SiCl<sub>4</sub> on Si-terminated CoSi<sub>2</sub>(111) with a preadsorbed CO density of 3.6 × 10¹⁴ cm⁻², 1.12 nm² cell
functional: rev-vdW-DF2
longest Cl-Si bond length within the adsorbate: 2.04 Å

SiCl<sub>4</sub> on the Ni/Si-terminated (111) surface of NiSi at an initial PF<sub>3</sub> coverage of 2.6 nm⁻², 1.16 nm² cell
functional: rev-vdW-DF2
longest Cl-Si bond length within the adsorbate: 2.05 Å

SiCl4 adsorbed on Si-terminated NbSi2(10-12) precovered with 5.2 I per nm², 1.53 nm² cell
functional: rev-vdW-DF2
longest Cl-Si bond length within the adsorbate: 2.04 Å